First-principles data

Q: What does r2SCAN give for LaNiCuSn2 (P4/nmm)?
A: The R(450 nm) is 43 %, the R(550 nm) is 51 %, the R(633 nm) is 55 % and the R(650 nm) is 55 %.

Task: estimate the r2SCAN result for Pt₃Cu₄Au₂ (C2/m).
Answer: R(450 nm) 56 %, R(550 nm) 63 %, R(633 nm) 66 % and R(650 nm) 66 %

Task: estimate the r2SCAN result for HfTiMnRh (F-43m).
Answer: R(450 nm) 61 %, R(550 nm) 57 %, R(633 nm) 57 % and R(650 nm) 57 %

Task: estimate the r2SCAN result for ScMg2Pd3 (Cmmm).
Answer: R(450 nm) 43 %, R(550 nm) 53 %, R(633 nm) 65 % and R(650 nm) 67 %

Task: estimate the r2SCAN result for Rh₂AgZn₃ (P4/mmm).
Answer: R(450 nm) 51 %, R(550 nm) 57 %, R(633 nm) 58 % and R(650 nm) 57 %

Task: estimate the r2SCAN result for Ca₃Zn₃In₈ (Immm).
Answer: R(450 nm) 70 %, R(550 nm) 70 %, R(633 nm) 67 % and R(650 nm) 67 %

Q: What does r2SCAN give for Sc₂Pt₂Zn₃ (C2/m)?
A: The R(450 nm) is 45 %, the R(550 nm) is 55 %, the R(633 nm) is 58 % and the R(650 nm) is 59 %.

Q: What does r2SCAN give for ThNi₂Zn (R-3m)?
A: The R(450 nm) is 54 %, the R(550 nm) is 61 %, the R(633 nm) is 60 % and the R(650 nm) is 60 %.

Task: estimate the r2SCAN result for PdPtAuBi (F-43m).
Answer: R(450 nm) 60 %, R(550 nm) 58 %, R(633 nm) 57 % and R(650 nm) 56 %

Task: estimate the r2SCAN result for Ta₄CuP (P4/mcc).
Answer: R(450 nm) 55 %, R(550 nm) 57 %, R(633 nm) 54 % and R(650 nm) 54 %

Task: estimate the r2SCAN result for Ti₉W₄Co (P6₃/mmc).
Answer: R(450 nm) 55 %, R(550 nm) 57 %, R(633 nm) 58 % and R(650 nm) 58 %

Q: What does r²SCAN+rVV10 give for Th₂OsI₂ (R-3m)?
A: The R(450 nm) is 38 %, the R(550 nm) is 36 %, the R(633 nm) is 33 % and the R(650 nm) is 31 %.